Simulation summary

According to r²SCAN with spin–orbit coupling, n-type conduction in CdBeTe2 [#122] has a highest power factor over relaxation time (with a coefficient of at least 100 microvolt per K, 300 K) of 12 ×10¹⁰ W/(m K² s). According to HSE06 with spin–orbit coupling, n-type conduction in forsterite (Mg2SiO4) has a highest power factor over relaxation time (300 K) of 2.7 ×10¹⁰ W/(m K² s), a highest power factor over relaxation time (600 K) of 7.6 ×10¹⁰ W/(m K² s) and a highest power factor over relaxation time (900 K) of 14 ×10¹⁰ W/(m K² s). According to HSE06 with spin–orbit coupling, p-type transport in YZnAsO [#129] has a highest power factor over relaxation time (300 K) of 27 ×10¹⁰ W/(m K² s), a highest power factor over relaxation time (600 K) of 65 ×10¹⁰ W/(m K² s) and a highest power factor over relaxation time (900 K) of 98 ×10¹⁰ W/(m K² s). At the HSE06 with spin–orbit coupling level, holes in spinel CdIn2O4 [Fd-3m] shows a highest power factor over relaxation time (300 K) of 34 ×10¹⁰ W/(m K² s), a highest power factor over relaxation time (600 K) of 42 ×10¹⁰ W/(m K² s) and a highest power factor over relaxation time (900 K) of 51 ×10¹⁰ W/(m K² s). At the HSE06 with spin–orbit coupling level, n-type conduction in Re4Si7 [#8] shows a highest power factor over relaxation time (300 K) of 9.2 ×10¹⁰ W/(m K² s), a highest power factor over relaxation time (600 K) of 23 ×10¹⁰ W/(m K² s) and a highest power factor over relaxation time (900 K) of 37 ×10¹⁰ W/(m K² s). According to HSE06 with spin–orbit coupling, p-type transport in ordered GaSb0.75As0.25 [#215] has a highest power factor over relaxation time (with a coefficient of at least 100 microvolt per K, 600 K) of 14 ×10¹⁰ W/(m K² s) and a highest power factor over relaxation time (with a coefficient of at least 100 microvolt per K, 900 K) of 29 ×10¹⁰ W/(m K² s). At the hybrid DFT (HSE06) level, n-type conduction in PrAlH6 [#166] shows a highest power factor over relaxation time (300 K) of 14 ×10¹⁰ W/(m K² s), a highest power factor over relaxation time (600 K) of 45 ×10¹⁰ W/(m K² s) and a highest power factor over relaxation time (900 K) of 89 ×10¹⁰ W/(m K² s). According to r²SCAN with spin–orbit coupling, electrons in ZnHfF6 [Fm-3m] has a highest power factor over relaxation time (300 K) of 3.2 ×10¹⁰ W/(m K² s), a highest power factor over relaxation time (600 K) of 8.9 ×10¹⁰ W/(m K² s) and a highest power factor over relaxation time (900 K) of 15 ×10¹⁰ W/(m K² s). At the HSE06 with spin–orbit coupling level, holes in La2OS2 [P21/c] shows a highest power factor over relaxation time (300 K) of 8.4 ×10¹⁰ W/(m K² s), a highest power factor over relaxation time (600 K) of 14 ×10¹⁰ W/(m K² s) and a highest power factor over relaxation time (900 K) of 18 ×10¹⁰ W/(m K² s). According to r²SCAN with spin–orbit coupling, p-type transport in BaSn2S5 [#56] has a highest power factor over relaxation time (300 K) of 12 ×10¹⁰ W/(m K² s), a highest power factor over relaxation time (600 K) of 16 ×10¹⁰ W/(m K² s) and a highest power factor over relaxation time (900 K) of 17 ×10¹⁰ W/(m K² s). At the HSE06 with spin–orbit coupling level, p-type transport in ZrO2 [#29] shows a highest power factor over relaxation time (300 K) of 12 ×10¹⁰ W/(m K² s), a highest power factor over relaxation time (600 K) of 32 ×10¹⁰ W/(m K² s) and a highest power factor over relaxation time (900 K) of 45 ×10¹⁰ W/(m K² s). At the r²SCAN with spin–orbit coupling level, n-type conduction in Be2PN3 [#36] shows a highest power factor over relaxation time (with a coefficient of at least 100 microvolt per K, 300 K) of 3.3 ×10¹⁰ W/(m K² s).